We ran DFT-r2SCAN on ZrCu$_3$Ga (space group P2$_1$/m) and found that its ħω_p is 3.90 eV, its square root of the mean-square Fermi velocity is 4.15 ×10⁵ m/s, its resistivity–mean free path product (ρλ) is 14.7 ×10⁻¹⁶ Ω m², its minimum plasma frequency is 2.83 eV, its largest intraband plasma frequency is 4.99 eV and its resistivity–mean free path product along the best axis is 9.27 ×10⁻¹⁶ Ω m².
We ran DFT-r2SCAN on FeNi$_{12}$Sn$_3$ (space group P4/mmm) and found that its ħω_p is 2.37 eV, its square root of the mean-square Fermi velocity is 2.43 ×10⁵ m/s, its resistivity–mean free path product (ρλ) is 27.0 ×10⁻¹⁶ Ω m², its minimum plasma frequency is 1.82 eV, its largest intraband plasma frequency is 2.61 eV and its resistivity–mean free path product along the best axis is 22.5 ×10⁻¹⁶ Ω m².
We ran DFT-r2SCAN on TiNi$_5$Pt$_6$ (space group Cmmm) and found that its ħω_p is 4.66 eV, its square root of the mean-square Fermi velocity is 3.79 ×10⁵ m/s, its resistivity–mean free path product (ρλ) is 10.1 ×10⁻¹⁶ Ω m², its minimum plasma frequency is 4.38 eV, its largest intraband plasma frequency is 4.85 eV and its resistivity–mean free path product along the best axis is 9.62 ×10⁻¹⁶ Ω m².
When Ca3Au4Zn2 (space group C2/m) is calculated with DFT-r2SCAN, the ħω_p is 4.87 eV, the square root of the mean-square Fermi velocity is 6.51 ×10⁵ m/s, the resistivity–mean free path product (ρλ) is 14.7 ×10⁻¹⁶ Ω m², the minimum plasma frequency is 3.92 eV, the largest intraband plasma frequency is 5.69 eV and the resistivity–mean free path product along the best axis is 11.1 ×10⁻¹⁶ Ω m².
When Ca$_2$CuTaO$_6$ (space group P2$_1$/m) is calculated with DFT-r2SCAN, the ħω_p is 0.32 eV, the square root of the mean-square Fermi velocity is 1.15 ×10⁵ m/s, the resistivity–mean free path product (ρλ) is 625 ×10⁻¹⁶ Ω m², the minimum plasma frequency is 0.26 eV, the largest intraband plasma frequency is 0.39 eV and the resistivity–mean free path product along the best axis is 433 ×10⁻¹⁶ Ω m².
We ran DFT-r2SCAN on YNiZn4 (space group Pmma) and found that its ħω_p is 4.14 eV, its square root of the mean-square Fermi velocity is 4.85 ×10⁵ m/s, its resistivity–mean free path product (ρλ) is 15.1 ×10⁻¹⁶ Ω m², its minimum plasma frequency is 2.74 eV, its largest intraband plasma frequency is 5.51 eV and its resistivity–mean free path product along the best axis is 9.09 ×10⁻¹⁶ Ω m².
We ran DFT-r2SCAN on Ni$_3$Pt$_4$Al$_2$ (space group C2/m) and found that its ħω_p is 4.23 eV, its square root of the mean-square Fermi velocity is 3.73 ×10⁵ m/s, its resistivity–mean free path product (ρλ) is 14.0 ×10⁻¹⁶ Ω m², its minimum plasma frequency is 3.81 eV, its largest intraband plasma frequency is 4.73 eV and its resistivity–mean free path product along the best axis is 12.9 ×10⁻¹⁶ Ω m².
When Ti3CS3 (space group P21/m) is calculated with DFT-r2SCAN, the ħω_p is 1.95 eV, the square root of the mean-square Fermi velocity is 2.84 ×10⁵ m/s, the resistivity–mean free path product (ρλ) is 40.2 ×10⁻¹⁶ Ω m², the minimum plasma frequency is 0.79 eV, the largest intraband plasma frequency is 3.08 eV and the resistivity–mean free path product along the best axis is 16.8 ×10⁻¹⁶ Ω m².
When Y$_5$Rh$_4$Pd (space group P4/mmm) is calculated with DFT-r2SCAN, the ħω_p is 4.29 eV, the square root of the mean-square Fermi velocity is 5.48 ×10⁵ m/s, the resistivity–mean free path product (ρλ) is 16.4 ×10⁻¹⁶ Ω m², the minimum plasma frequency is 3.68 eV, the largest intraband plasma frequency is 5.29 eV and the resistivity–mean free path product along the best axis is 12.9 ×10⁻¹⁶ Ω m².
We ran DFT-r2SCAN on Hf2Co2Pt (space group P4/mbm) and found that its ħω_p is 3.70 eV, its square root of the mean-square Fermi velocity is 3.61 ×10⁵ m/s, its resistivity–mean free path product (ρλ) is 13.9 ×10⁻¹⁶ Ω m², its minimum plasma frequency is 3.68 eV, its largest intraband plasma frequency is 3.73 eV and its resistivity–mean free path product along the best axis is 13.3 ×10⁻¹⁶ Ω m².
We ran DFT-r2SCAN on Rb$_3$GaPb$_4$ (space group Pmmn) and found that its ħω_p is 2.62 eV, its square root of the mean-square Fermi velocity is 5.90 ×10⁵ m/s, its resistivity–mean free path product (ρλ) is 43.5 ×10⁻¹⁶ Ω m², its minimum plasma frequency is 0.51 eV, its largest intraband plasma frequency is 3.66 eV and its resistivity–mean free path product along the best axis is 21.2 ×10⁻¹⁶ Ω m².
We ran DFT-r2SCAN on Sc$_3$Mg$_4$Al (space group Immm) and found that its ħω_p is 3.28 eV, its square root of the mean-square Fermi velocity is 3.64 ×10⁵ m/s, its resistivity–mean free path product (ρλ) is 18.3 ×10⁻¹⁶ Ω m², its minimum plasma frequency is 2.77 eV, its largest intraband plasma frequency is 3.65 eV and its resistivity–mean free path product along the best axis is 16.5 ×10⁻¹⁶ Ω m².
When La$_4$SnSi (space group P2$_1$/m) is calculated with DFT-r2SCAN, the ħω_p is 1.96 eV, the square root of the mean-square Fermi velocity is 2.25 ×10⁵ m/s, the resistivity–mean free path product (ρλ) is 31.8 ×10⁻¹⁶ Ω m², the minimum plasma frequency is 1.90 eV, the largest intraband plasma frequency is 2.03 eV and the resistivity–mean free path product along the best axis is 29.4 ×10⁻¹⁶ Ω m².
We ran DFT-r2SCAN on Y$_2$Pt$_5$Zn$_5$ (space group Pmmm) and found that its ħω_p is 5.00 eV, its square root of the mean-square Fermi velocity is 6.33 ×10⁵ m/s, its resistivity–mean free path product (ρλ) is 13.7 ×10⁻¹⁶ Ω m², its minimum plasma frequency is 4.07 eV, its largest intraband plasma frequency is 6.16 eV and its resistivity–mean free path product along the best axis is 9.51 ×10⁻¹⁶ Ω m².
When Ba$_5$Pt$_2$Au (space group Cmcm) is calculated with DFT-r2SCAN, the ħω_p is 1.80 eV, the square root of the mean-square Fermi velocity is 3.82 ×10⁵ m/s, the resistivity–mean free path product (ρλ) is 60.9 ×10⁻¹⁶ Ω m², the minimum plasma frequency is 1.16 eV, the largest intraband plasma frequency is 2.33 eV and the resistivity–mean free path product along the best axis is 36.9 ×10⁻¹⁶ Ω m².
We ran DFT-r2SCAN on TiMn3Ga2C2 (space group P3m1) and found that its ħω_p is 2.45 eV, its square root of the mean-square Fermi velocity is 2.84 ×10⁵ m/s, its resistivity–mean free path product (ρλ) is 25.4 ×10⁻¹⁶ Ω m², its minimum plasma frequency is 1.45 eV, its largest intraband plasma frequency is 2.82 eV and its resistivity–mean free path product along the best axis is 20.2 ×10⁻¹⁶ Ω m².
When Sc$_{12}$ZrAl$_3$ (space group P4/mmm) is calculated with DFT-r2SCAN, the ħω_p is 1.63 eV, the square root of the mean-square Fermi velocity is 1.64 ×10⁵ m/s, the resistivity–mean free path product (ρλ) is 33.8 ×10⁻¹⁶ Ω m², the minimum plasma frequency is 1.52 eV, the largest intraband plasma frequency is 1.68 eV and the resistivity–mean free path product along the best axis is 30.7 ×10⁻¹⁶ Ω m².
When Pd$_8$Sn$_2$Te (space group I4/mmm) is calculated with DFT-r2SCAN, the ħω_p is 4.49 eV, the square root of the mean-square Fermi velocity is 5.77 ×10⁵ m/s, the resistivity–mean free path product (ρλ) is 15.6 ×10⁻¹⁶ Ω m², the minimum plasma frequency is 4.21 eV, the largest intraband plasma frequency is 5.02 eV and the resistivity–mean free path product along the best axis is 14.2 ×10⁻¹⁶ Ω m².
We ran DFT-r2SCAN on V$_6$FeGe (space group Pm-3) and found that its ħω_p is 2.54 eV, its square root of the mean-square Fermi velocity is 1.76 ×10⁵ m/s and its resistivity–mean free path product (ρλ) is 14.9 ×10⁻¹⁶ Ω m².
When Y$_2$CoPt$_4$Ge$_3$ (space group P-4m2) is calculated with DFT-r2SCAN, the ħω_p is 4.06 eV, the square root of the mean-square Fermi velocity is 4.69 ×10⁵ m/s, the resistivity–mean free path product (ρλ) is 14.7 ×10⁻¹⁶ Ω m², the minimum plasma frequency is 2.90 eV, the largest intraband plasma frequency is 4.52 eV and the resistivity–mean free path product along the best axis is 11.6 ×10⁻¹⁶ Ω m².
We ran DFT-r2SCAN on Sc$_3$Rh$_5$ (space group Cmmm) and found that its ħω_p is 4.20 eV, its square root of the mean-square Fermi velocity is 3.75 ×10⁵ m/s, its resistivity–mean free path product (ρλ) is 11.7 ×10⁻¹⁶ Ω m², its minimum plasma frequency is 3.67 eV, its largest intraband plasma frequency is 4.76 eV and its resistivity–mean free path product along the best axis is 9.19 ×10⁻¹⁶ Ω m².
When Hf4ZrMo (space group C2/m) is calculated with DFT-r2SCAN, the ħω_p is 3.61 eV, the square root of the mean-square Fermi velocity is 3.11 ×10⁵ m/s, the resistivity–mean free path product (ρλ) is 12.8 ×10⁻¹⁶ Ω m², the minimum plasma frequency is 2.96 eV, the largest intraband plasma frequency is 4.44 eV and the resistivity–mean free path product along the best axis is 8.74 ×10⁻¹⁶ Ω m².
When Ba$_2$HfAs$_3$ (space group Cmcm) is calculated with r²SCAN+rVV10, the ħω_p is 2.77 eV, the square root of the mean-square Fermi velocity is 7.26 ×10⁵ m/s, the resistivity–mean free path product (ρλ) is 52.9 ×10⁻¹⁶ Ω m², the minimum plasma frequency is 0.41 eV, the largest intraband plasma frequency is 4.75 eV and the resistivity–mean free path product along the best axis is 18.7 ×10⁻¹⁶ Ω m².
We ran DFT-r2SCAN on MnNi$_2$Zn (space group Fm-3m) and found that its ħω_p is 6.41 eV, its square root of the mean-square Fermi velocity is 8.63 ×10⁵ m/s, its resistivity–mean free path product (ρλ) is 11.3 ×10⁻¹⁶ Ω m² and its spin polarization of the current is 88 %.
When LaRuZn$_2$ (space group P2$_1$/m) is calculated with DFT-r2SCAN, the ħω_p is 3.28 eV, the square root of the mean-square Fermi velocity is 3.51 ×10⁵ m/s, the resistivity–mean free path product (ρλ) is 17.6 ×10⁻¹⁶ Ω m², the minimum plasma frequency is 2.88 eV, the largest intraband plasma frequency is 3.65 eV and the resistivity–mean free path product along the best axis is 15.1 ×10⁻¹⁶ Ω m².
We ran DFT-r2SCAN on CaNiCu$_2$ (space group R-3m) and found that its ħω_p is 4.03 eV, its square root of the mean-square Fermi velocity is 4.70 ×10⁵ m/s, its resistivity–mean free path product (ρλ) is 15.2 ×10⁻¹⁶ Ω m², its minimum plasma frequency is 3.87 eV, its largest intraband plasma frequency is 4.10 eV and its resistivity–mean free path product along the best axis is 14.6 ×10⁻¹⁶ Ω m².
When LaRh$_6$Ge$_3$Sb (space group P-6m2) is calculated with DFT-r2SCAN, the ħω_p is 3.25 eV, the square root of the mean-square Fermi velocity is 4.14 ×10⁵ m/s, the resistivity–mean free path product (ρλ) is 20.7 ×10⁻¹⁶ Ω m², the minimum plasma frequency is 2.98 eV, the largest intraband plasma frequency is 3.73 eV and the resistivity–mean free path product along the best axis is 16.1 ×10⁻¹⁶ Ω m².
We ran DFT-r2SCAN on Ag$_7$Te$_3$S (space group Cm) and found that its ħω_p is 2.34 eV, its square root of the mean-square Fermi velocity is 3.70 ×10⁵ m/s, its resistivity–mean free path product (ρλ) is 36.0 ×10⁻¹⁶ Ω m², its minimum plasma frequency is 1.43 eV, its largest intraband plasma frequency is 2.88 eV and its resistivity–mean free path product along the best axis is 23.9 ×10⁻¹⁶ Ω m².
When Sc$_4$CNS$_2$ (space group P-3m1) is calculated with DFT-r2SCAN, the ħω_p is 3.13 eV, the square root of the mean-square Fermi velocity is 4.46 ×10⁵ m/s, the resistivity–mean free path product (ρλ) is 23.3 ×10⁻¹⁶ Ω m², the minimum plasma frequency is 0.94 eV, the largest intraband plasma frequency is 3.77 eV and the resistivity–mean free path product along the best axis is 16.3 ×10⁻¹⁶ Ω m².
When Sr$_2$Mg$_5$Ga$_3$ (space group Cmc2$_1$) is calculated with DFT-r2SCAN, the ħω_p is 2.83 eV, the square root of the mean-square Fermi velocity is 4.39 ×10⁵ m/s, the resistivity–mean free path product (ρλ) is 28.5 ×10⁻¹⁶ Ω m², the minimum plasma frequency is 1.48 eV, the largest intraband plasma frequency is 3.85 eV and the resistivity–mean free path product along the best axis is 15.6 ×10⁻¹⁶ Ω m².
When VCoPd (space group C2/m) is calculated with DFT-r2SCAN, the ħω_p is 2.47 eV, the square root of the mean-square Fermi velocity is 2.46 ×10⁵ m/s, the resistivity–mean free path product (ρλ) is 21.9 ×10⁻¹⁶ Ω m², the minimum plasma frequency is 1.74 eV, the largest intraband plasma frequency is 3.13 eV and the resistivity–mean free path product along the best axis is 13.1 ×10⁻¹⁶ Ω m².
When NpRu2RhB2 (space group Cmmm) is calculated with DFT-r2SCAN, the ħω_p is 3.62 eV, the square root of the mean-square Fermi velocity is 3.53 ×10⁵ m/s, the resistivity–mean free path product (ρλ) is 15.8 ×10⁻¹⁶ Ω m², the minimum plasma frequency is 3.06 eV, the largest intraband plasma frequency is 4.50 eV and the resistivity–mean free path product along the best axis is 11.1 ×10⁻¹⁶ Ω m².